DFT results

An In atom (neighbours O at 2.09, 2.10, 2.15, 2.29, 2.29 and 2.43 Å; nearest metal Zn at 2.98 Å; 4.87 Å from the defect) at an O vacancy holding one H (charge 0; as H on metal; the missing O was bonded to 2 Ga and 1 Zn; nearest metals Ga at 1.8 Å, Ga at 2.0 Å, Zn at 2.3 Å, In at 3.4 Å and In at 3.9 Å) in a-InGaZnO4 (low density, 5.24 g/cc) was studied in LAK on r2SCAN geometries (remark: not checked against measurements; a learned potential made the glass; it may ionize in a larger cell; the isotropic part lacks core polarization; this form is never the stable one in HSE06), where its ¹¹⁵In hyperfine tensor average (Axx + Ayy + Azz)/3 equals 92.0 MHz, its ¹¹⁵In hyperfine interaction along the principal axis of weakest coupling equals 89.0 MHz, its principal ¹¹⁵In hyperfine coupling constant of intermediate magnitude equals 89.0 MHz and its ¹¹⁵In HFCC (largest-magnitude principal component) equals 96.0 MHz.